Computed values

| Formula | Space group | Functional | Result |
|---|---|---|---|
| Sc<sub>2</sub>MnSn<sub>2</sub> | C2/m, monoclinic | r2SCAN | plasma frequency 1.42 eV; rms Fermi velocity 1.94 ×10⁵ m/s; resistivity times mean free path 56.8 ×10⁻¹⁶ Ω m²; lowest plasma frequency 1.16 eV; highest plasma frequency 1.70 eV; resistivity times mean free path along best axis 39.8 ×10⁻¹⁶ Ω m² |
| Sr<sub>2</sub>P<sub>2</sub>Se<sub>6</sub> | P2<sub>1</sub>/c, monoclinic | r2SCAN+rVV10 shifted to the HSE06 gap | refractive index at 589 nm (along b) 2.55; refractive index at 589 nm (perpendicular to the bc plane) 2.60; refractive index at 589 nm (along c) 2.65 |
| Ba2Rh3AgSn4 | P-4m2 | r2SCAN | absorption of a small sphere in water (400 to 700 nm) 30 μm²/μm³; absorption of a small sphere in water (700 to 1350 nm) 6.6 μm²/μm³ |
| ScRu2Sn | Fm-3m | r2SCAN | mean Bader charge (Sc) 1.55 e; mean Bader charge (Ru) -0.94 e; mean Bader charge (Sn) 0.33 e |